Simulation summary

Task: estimate the PBE0-D3(BJ)//ωB97X-D3(BJ) result for the dissociative attachment of a free electron to TiCl2(NH3) (gas phase, products TiCl(NH3)⁻ and Cl) (remark: not checked against measurements).
Answer: thermodynamic threshold energy at 0 K 4.47 eV

Task: estimate the scalar-relativistic r2SCAN result for the Cr–Y pair (neutral atoms, isolated) (lowest electronic state found, relative to the separate atoms) (remark: not checked against measurements).
Answer: pair interaction energy at an interatomic distance of 0.6 Å 886.5 eV, pair interaction energy at an interatomic distance of 0.7 Å 522.9 eV, pair interaction energy at an interatomic distance of 0.8 Å 304.9 eV, pair interaction energy at an interatomic distance of 0.9 Å 180.2 eV, pair interaction energy at an interatomic distance of 1 Å 110.5 eV and pair interaction energy at an interatomic distance of 1.1 Å 67.70 eV

Task: estimate the r2SCAN-D4/SMD//B3LYP-D4 result for the aqueous cleavage of the Si-O bond of Si(OSiH3)2(OH)-OSiH3 (a cluster model of SiO2) by NH3 (3 further explicit waters, etchant at 1 mol/L, an alternative to the lowest path found, associative path) (remark: this method missed its lab check).
Answer: free energy of activation ΔG_act (25 °C, max. rise from reactants or any prior minimum) 113.9 kJ/mol

Task: estimate the ωB97X-D3(BJ) result for the gas-phase formation of Zn(CH3)Cl and Al(CH3)Cl2 from Zn(CH3)2 and AlCl3 via ligand exchange.
Answer: ΔS_rxn at 298 K and 1 bar 10.2 J/(mol K) and ZPE contribution to the enthalpy of reaction 1.2 kJ/mol

Q: What does ωB97M-V//r2SCAN+rVV10 give for the reaction O-H* + Ru(tmm)(CO)3 → O-Ru(CO)3(tmm·H)* (Ru(tmm)(CO)3 = tricarbonyl(trimethylenemethane)ruthenium) at a full inhibitor layer of (dimethylamino)trimethylsilane (bound by SiMe3(NMe2) + H* → SiC3H9* + C2H7N; 2.5 per nm²) on a-Si2N2O (NH2: 1.7 nm⁻², OH: 3.4 nm⁻², NH: 3.4 nm⁻²) (1.18 nm² cell) (remark: not checked against measurements; from a constrained structure, not a true saddle; its edge-sharing tetrahedra may be unusually reactive; one patch of a glass that a learned potential made; the slab has a lower form)?
A: The transition-state energy relative to the separated reactants is 3.26 eV, the barrier height measured from the adsorbed state is 3.82 eV and the change in transition-state energy due to the inhibitor (inhibited − uninhibited, most favorable site on each) is 2.78 eV.

Task: estimate the DFT-r2SCAN result for an extra Au atom in amorphous Ni50Zr50 (relaxed from the largest voids, mean over sites) (remark: a learned potential made the glass).
Answer: Bader effective charge of Au at the easiest hop's saddle, positive for electron loss -1.47 e, volume enclosed by the zero-flux surfaces around Au at the lowest-barrier hop's saddle point 24.2 Å³, magnetic moment of Au at the saddle point of the lowest-barrier hop 0.0 Bohr magnetons and nearest-neighbor distance of Au at the saddle point of the lowest-barrier hop 2.57 Å

Q: What does CCSD(T)//PBE0-D3(BJ) give for the gas-phase reaction AlH(CH3)F → Al(CH3)F + H (remark: not checked against measurements)?
A: The molar enthalpy of reaction at 298 K is 356.6 kJ/mol.

Task: estimate the DFT-r2SCAN result for Cd-substituted ZnO in the layered hexagonal phase, kept flat, with Cd at 33.3% cation-site occupancy (stress-free, one quasi-random Zn32Cd16O48 cell) (remark: not checked against measurements).
Answer: ΔE relative to wurtzite 96.8 meV per formula unit

Q: What does ωB97M-V//ωB97X-D3(BJ) give for the gas-phase ion-pair formation e⁻ + SiH3(CH2Ph) → SiH3⁻ + CH2Ph⁺ + e⁻ (remark: not checked against measurements)?
A: The thermodynamic threshold energy at 0 K is 8.97 eV.

Task: estimate the scalar-relativistic r2SCAN result for the Na–Rh pair (neutral atoms, isolated) (lowest electronic state found, spin-unrestricted) (remark: spin-contaminated, so the true ground state's may differ).
Answer: net number of unpaired electrons at 0.6 Å 0.00, net number of unpaired electrons at 0.7 Å 0.00 and net number of unpaired electrons at 1.6 Å 0.00

Task: estimate the r2SCAN+rVV10//rev-vdW-DF2 result for the reaction SiHN(CH3)2* → SiN(CH3)2* + H* on Si-terminated PtSi(011) (axes b < a < c) (remark: the same calculation in rev-vdW-DF2 missed its lab check).
Answer: Ea from the adsorbed reactant 0.64 eV

Task: estimate the RPBE//r2SCAN+rVV10 result for an inhibitor layer of butyl(dimethylamino)dimethylsilane (bound by SiMe2(nBu)(NMe2) → SiC8H20N* + ½ H2) on bare Mo(110) (1.54 nm² cell) (remark: r2SCAN+rVV10 missed its lab check on layers' densities and losses; its electronic state is in doubt).
Answer: incremental reaction energy per molecule from 2 to 2.6 molecules per nm² 2.16 eV

Task: estimate the scalar-relativistic ωB97M-V result for an isolated pair of neutral Rb and Hg atoms (lowest electronic state found, classical scattering by the repulsive part of the potential, by centre-of-mass energy) (remark: not checked against measurements).
Answer: σm at 100 eV 5.41 Å², σm at 300 eV 3.44 Å², σm at 1000 eV 1.97 Å² and σm at 3000 eV 1.08 Å²

Q: What does DFT-r2SCAN give for Pca2₁ Hf0.5Zr0.5O2 with 3.12% Gd on cation sites and 1.56% F on anion sites (stress-free, one quasi-random Zr16Hf15GdO63F cell, single domain, axis 1 the long one and 3 along the polarization as counted from fluorite) (remark: not checked against measurements)?
A: The elastic modulus C44 is 89 GPa, the elastic modulus C55 is 85 GPa and the elastic modulus C66 is 124 GPa.

Q: What does r2SCAN+rVV10 give for a free-standing (001) film of 6 cation layers cut from β (C2/m) Ga2O3 (indexed on a 12.2 × 3.0 × 5.8 Å cell, 2×1 cell, with 1 × (O replaced by 2 Cl) on each face per 37 Å² cell) (remark: not checked against measurements)?
A: The surface stress along the 6.08 Å cell edge (tensile positive) is -0.24 N/m, the surface stress perpendicular to the 6.08 Å cell edge (tensile positive) is -0.83 N/m and the absolute shear surface stress along the 6.08 Å lattice vector is 0.23 N/m.

Task: estimate the r2SCAN+rVV10 result for a two-monolayer pseudomorphic Cu film on Ir(111) (remark: the added element's arrangement is assumed).
Answer: d-band centroid of outermost-layer Cu measured from the Fermi level -2.38 eV

Q: What does DFT-r2SCAN give for Si at the coincidence interface of Mo(001) with TiN(001) (substituting for Mo 1.8 Å from the interface plane, one solute atom per 0.79 nm², matched at 8:9 surface cells, rotated by 45°, TiN strained by -0.7% and -0.7%) (remark: not checked against measurements; an idealized interface, with no sites tried inside the TiN)?
A: The impurity segregation energy with respect to the substitutional position in bulk Mo (negative = attractive) is -1.86 eV.

Task: estimate the r2SCAN+rVV10 result for α-PbO2-type TiO2 with 2 Al substituted for Ti and 1 O vacancy per 8 formula units (one quasi-random cell, stress-free, space group P1) (remark: not checked against measurements; the α-PbO2-type cell's phonons weren't tested).
Answer: avg. bond distance for Ti 1.927 Å, effective coordination number of Ti 5.3, avg. bond distance for Al 1.839 Å and effective coordination number of Al 4.9

Q: What does PBE0-D3(BJ)/SMD//B3LYP-D4 give for Ge-Ge bond cleavage in Ge(GeH3)2F-GeH3 (a cluster model of germanium) by HF2⁻ in aqueous solution (3 further explicit waters, etchant at 1 mol/L, associative path) (remark: this method missed its lab check; in ωB97M-V/SMD it lies below a neighboring minimum, so is no barrier from that side)?
A: The Gibbs energy of the second transition state relative to the separated reactants (Ge-F forms, Ge-Ge breaks and H transfer, 25 °C) is 134.6 kJ/mol and the Gibbs energy ΔG of transition state 3 (hydrogen transfer step) with respect to infinitely separated reactants at 25 °C is 134.5 kJ/mol.

Task: estimate the r2SCAN+rVV10 result for (Sr, Ge)-codoped w-AlN with Sr on 8.33% and Ge on 8.33% of cation sites (stress-free, one quasi-random Al40Sr4Ge4N48 cell).
Answer: effective coordination number of Al 3.9, mean bond length of aluminum atoms 1.900 Å, effective coordination number of Sr 4.1, mean bond length of strontium atoms 2.350 Å, effective coordination number of Ge 3.9 and mean bond length of germanium atoms 1.891 Å

Task: estimate the HSE06 on r2SCAN geometries result for an O atom (bonded to 1 In, 1 Ga and 2 Zn at 1.85 to 2.14 Å) in a-InGaZnO4 (cooling rate 270 K/ps) (defect-free, quenched sample 2) (remark: such values missed their lab check; a learned potential made the glass).
Answer: ¹⁷O quadrupolar coupling constant C_Q -3.87 MHz

Task: estimate the transition-state theory on r2SCAN+rVV10 result for MoOCl4 adsorbed on a full inhibitor layer of ethanol (bound by EtOH → C2H5O* + ½ H2; 6.7 per nm²), less one molecule per cell, on clean TiN (100) facet (1.78 nm² cell) (remark: not checked against measurements; with estimated vibrations).
Answer: Arrhenius activation energy of molecular desorption at 400 °C 3.12 eV, log10 A (s⁻¹), molecular desorption, 400 °C 18.9, log10(k_des/s⁻¹) for molecular desorption at 250 °C -11.2, log10(k_des/s⁻¹) for molecular desorption at 400 °C -4.4 and log10(k_des/s⁻¹) for molecular desorption at 550 °C -0.2

Q: What does one-shot HSE06 on r2SCAN+rVV10 orbitals and geometries give for a free-standing (110) slab of tetragonal (P42/nmc) Hf0.5Zr0.5O2 with 6 cation layers (indexed on a 3.6 × 3.6 × 5.2 Å cell, Hf and Zr in alternate planes, with 2 × (O replaced by 2 F) on each face per 26 Å² cell) (remark: not checked against measurements)?
A: The ΔE_bulk of the parent phase relative to the m-phase (P21/c) is 125.9 meV per cation.

Q: What does DFT (LDA) give for rutile TiO2 with 2 Er for Ti and 1 O vacancy in 16 formula units (lowest arrangement found, stress-free, space group P1, the ideal rutile cell's axes a ≤ b) (remark: not checked against measurements; the rutile cell can't hold a distortion that may lower it; the cell is polar, so this may be a frozen ferroelectric's response; undoped rutile TiO2 comes out much too soft; includes local shifts around the defects)?
A: The ionic polarisation (point-charge model, formal valences) is 9.7 μC/cm2.

Task: estimate the PBEsol ΔSCF on r2SCAN geometries result for a Si_In-N_O pair in bixbyite In2O3 (Ia-3) (charge 0, on the In site with 6 O at 2.13 to 2.23 Å, atom: O with 1 Si at 1.72 Å and 3 In at 2.39 to 2.47 Å, 1.7 Å from the defect) (remark: such values missed their lab check).
Answer: O 1s core-level shift relative to the perfect crystal 0.29 eV

Task: estimate the PBEsol on r2SCAN+rVV10 geometries result for a free-standing wurtzite (P6_3mc) AlN(11-20) slab with 3 cation layers (bare) (remark: not checked against measurements).
Answer: surface formation energy (mean of both faces) 2.52 J m⁻², E_rel (ref. bulk WZ, P63mc) 1401.3 meV per cation and magnitude of the vacuum-level step across the film 0.00 eV

Q: What does DFT-r2SCAN give for an In atom (bonded to 6 O; 2.77 Å from the defect) (the higher in shift of 2 such) at interstitial H (charge -1; as a hydroxyl; nearest metals Zn at 2.4 Å, Zn at 2.6 Å, Ga at 2.7 Å, In at 2.8 Å and In at 2.8 Å) in amorphous In-Ga-Zn-O (In:Ga:Zn = 4:2:3) (remark: not checked against measurements; a learned potential made the glass; metals trap two of the electrons, and in HSE06 such forms are almost never as stable as charge +1; without the cell's charged background, about 0.2 eV higher per unit of positive charge; with the core hole its sign may differ)?
A: The ΔEB(In 1s, initial state) with respect to the pristine-film In average is 0.29 eV and the ΔEB(In 1s, initial state) with respect to the same site in the defect-free cell is 0.23 eV.

Q: What does DD-PBE0 give for O interstitial in amorphous In-Zn-O (In:Zn = 1:2) (remark: a learned potential made the glass; not checked against measurements, and a related check on crystals missed)?
A: The transition energy E(0/-2), standard deviation over sites is 0.26 eV and the standard deviation of ε(0/-2) − E_VBM across sites is 0.23 eV.

Task: estimate the HSE06+rVV10 on r2SCAN+rVV10 geometries result for Hf single atom + V_Se(top) in free-standing 1H-MoSe2 monolayer (where it lands from above, in a periodic sheet of 80 atoms).
Answer: HOMO energy relative to the vacuum level on the atom's side -5.42 eV and LUMO energy relative to the vacuum level on the atom's side -3.64 eV

Q: What does LAK ΔSCF on r2SCAN geometries give for an Al atom (bonded to 7 Ti at 2.68 to 2.92 Å and 1 Hf at 2.75 Å; 3.8 Å from the defect's centre; 0.3 Å into the electrode from the electrode's outer plane) at Si on Hf's site (3.2 Å into the amorphous HfO2 from the electrode's outer plane) in a stack of amorphous HfO2 between Ti3AlC(001) electrodes (remark: atoms' shifts narrowly missed their lab check; one small model of the interface; the stack's own moments are left out)?
A: The Al 2p XPS peak position in binding energy (EF = 0, calibrated to one measured peak) is 71.48 eV.

Task: estimate the HSE06 on r2SCAN geometries result for a Zn atom (bonded to 4 O; 3.55 Å from the defect) at an O vacancy holding one H (charge -1; as H on metal; the missing O was bonded to 2 In and 1 Zn; nearest metals In at 1.9 Å, Zn at 2.1 Å, In at 2.2 Å, In at 3.2 Å and Zn at 3.6 Å) in amorphous In-Zn oxide (In:Zn = 1:1) (remark: such values missed their lab check; a learned potential made the glass; the structure isn't a minimum in HSE06; it may ionize in a larger cell; metals trap two of the electrons, and in HSE06 such forms are almost never as stable as charge +1).
Answer: nuclear quadrupole coupling constant C_Q of ⁶⁷Zn -10.3 MHz

Q: What does r2SCAN+rVV10 give for monoclinic (P21/c) Hf0.5Zr0.5O2 with Y on 6.25% of the cation sites and compensating vacancies on 1.56% of the O sites (clamped to the polar phase's (111) plane at +3% biaxial strain, in its own lowest orientation, one quasi-random Hf15Zr15Y2O63 cell)?
A: The effective coordination number of Y is 6.8, the mean bond length of yttrium atoms is 2.269 Å, the effective coordination number of Hf is 6.6, the mean bond length of hafnium atoms is 2.124 Å, the effective coordination number of Zr is 6.6 and the mean bond length of zirconium atoms is 2.139 Å.